Simulation summary

## GaIn₅P₄Sb₂ (Pmm2, No. 25), biaxial ε∥ = +0.8%, (010) plane
BEEF-vdW results
volume: 29.2 Å³/atom

## hafnium iron boride HfFe₅B₂ (Immm, No. 71)
DFT (r2SCAN) results
lattice constant a: 3.183 Å
lattice constant b: 6.571 Å
lattice constant c: 8.431 Å
density: 9.027 g/cm³
mean distance to the nearest neighbour: 2.218 Å

## MgVO3 (R-3), spins ferromagnetic
hybrid DFT (HSE06) results
net moment: 0.20 μB/atom

## indium gallium aluminum nitride InGaAl₅N₇ (R3m, No. 160)
DFT (r2SCAN) results
transverse speed of sound in a polycrystal: 4.983 km/s
elastic Debye temperature: 736.3 K

## AlGa₂NP₂ (P3m1, No. 156)
SevenNet-0 (machine-learned potential) results
lowest optical phonon at the zone centre (negative if imaginary): 44.49 cm⁻¹

## Ta₂Ni₇ intermetallic (C2/m, No. 12)
SevenNet-l3i5 (machine-learned potential) results
remark: without LO-TO splitting
top optical phonon: 389 cm-1

## copper silver niobium oxide Cu₃AgNb₄O₁₂ (P1, No. 1)
DFT (PBEsol) results
remark: doubtful
hole mass (harmonic mean over directions): 2.803 m_e

## ordered ZrS₀.₅Se₁.₅ (Pmm2, No. 25)
rev-vdW-DF2 results
density of states within about 0.4 eV of the Fermi level: 0.423 states/eV per atom

## strontium lanthanum nitride SrLaN (P4/nmm, No. 129)
DFT (LDA) results
computed band gap: 0.00 eV

## strontium silver tin selenide SrAg₂SnSe₄ (I-42m, No. 121)
DFT (r2SCAN) results
density: 5.659 g/cm³
mean distance to the nearest neighbour: 2.677 Å
lattice constant a: 7.308 Å
lattice constant c: 8.109 Å
mean distance from the Sr site to its 4 nearest neighbours: 3.340 Å

## TlCdCrI6 (P312)
vdW-DF2 results
mean electron mass: 0.73 m_e

## titanium molybdenum germanide TiMo₅Ge₂ (P-4m2, No. 115)
SevenNet-0 (machine-learned potential) results
volume: 15.3 Å³/atom

## thortveitite (Sc₂Si₂O₇) (C2/m, No. 12)
DFT (r2SCAN) results
computed smallest direct gap: 5.116 eV

## strontium gold arsenide SrAuAs (P6₃/mmc, No. 194), at the lattice parameters of SrAuP
DFT (r2SCAN) results
bulk modulus: 89 GPa

## In₂K₂S₃Te (C2, No. 5)
DFT (PBEsol) results
static permittivity: 9.9

## rock-salt MgO
GW (G0W0@HSE06) results
computed band gap: 7.99 eV
experimental value: band gap = 7.8 eV (magnesia)

## ZnGeO₃ (R32, No. 155)
rMS-RPBEl results
computed smallest direct gap: 1.847 eV

## W₃S₂Se₂Te₂ (P3m1, No. 156), under 0.5 GPa pressure
HSE06+D3 results
computed band gap: 1.08 eV

## Mg3Y3AgCuZn (P-6)
DFT (PBEsol) results
density of states within about 0.2 eV of the Fermi level: 0.892 states/eV per atom

## zinc aluminum tin nitride ZnAl₂SnN₄ (Pm, No. 6)
SOGGA11 results
remark: without LO-TO splitting
top optical phonon: 734 cm-1

## vanadium tantalum germanide VTaGe (I4/mmm, No. 139)
DFT (PBEsol) results
volume: 15.8 Å³/atom

## Sc₄ZrTaCo₆ intermetallic (I4/mmm, No. 139)
PBEsol+SOC results
net moment: 0.24 μB/atom

## cubic PbTiO3 (Pm-3m)
MN15-L results
onset of strong absorption (10 per μm): 3.473 eV
reflectance at 589 nm: 22.20 %
refractive index at 589 nm: 2.782
extinction coefficient at 589 nm: 0.000
refractive index at 193 nm: 2.221
extinction coefficient at 193 nm: 1.680
experimental value: PbTiO3 (tetragonal, P4mm): refractive index = 2.75 (at 589 nm)

## dysprosium copper silicide DyCu₂Si₂ (I4/mmm, No. 139), -1% uniaxial deformation along [001]
PBEsol+SOC results
largest spin moment on one atom: 4.564 μB
experimental value: unstrained DyCu2Si2 (I4/mmm): ordered moment = 8.3 μB (for Dy)

## ordered Hf₁.₅Ti₀.₅O (C2/m, No. 12)
SevenNet-0 (machine-learned potential) results
remark: without LO-TO splitting
top optical phonon: 360 cm-1

## Co₄Ga₃Pb intermetallic (P4/mmm, No. 123), at the lattice parameters of Co₄Ga₃Ge
DFT (PBEsol) results
net moment: 0.09 μB/atom

## HfTiGe2O8 (Imm2), -0.75% biaxial strain in the (001) plane
HSE12s results
computed band gap: 3.87 eV

## titanium zirconium tantalum selenide TiZrTaSe₆ (P3m1, No. 156), biaxial ε∥ = -1.5%, (0001) plane
r2SCAN+rVV10 results
lattice constant a: 3.555 Å
lattice constant c: 18.64 Å
density: 6.462 g/cm³
mean distance to the nearest neighbour: 2.602 Å
shortest distance from Ta to its first shell of neighbours: 2.605 Å
longest distance from Ta to its first shell of neighbours: 2.606 Å

## magnesium tin fluoride MgSnF₆ (R-3, No. 148)
SevenNet-0 (machine-learned potential) results
elastic constant C44: 35.31 GPa
Poisson's ratio (Hill average): 0.023
longitudinal speed of sound in a polycrystal: 3.786 km/s
transverse speed of sound in a polycrystal: 2.646 km/s
elastic Debye temperature: 348.9 K

## Sb₂SSeTe (C2/m, No. 12), biaxial ε∥ = -3%, (100) plane
rev-vdW-DF2 results
longest distance from Te to its first shell of neighbours: 2.978 Å
strain normal to the (100) plane: 3.272 %

## strontium boride SrB₆ (Pm-3m, No. 221), -0.75% uniaxial deformation along [110]
DFT (PBEsol) results
energy relative to the unstrained cell: 0.405 meV/atom
uniaxial stress, positive in tension: -1.643 GPa

## Ti₂Sb₂TeSe (Imm2, No. 44)
DFT (r2SCAN) results
longest distance from Te to its first shell of neighbours: 2.983 Å